Calculated properties

formula & symmetry & functional & volume per atom [Å^3/atom] \\
\hline
triclinic BaO$_{16}$V$_{8}$ & P$\bar{1}$ & r²SCAN+U & 11.7 \\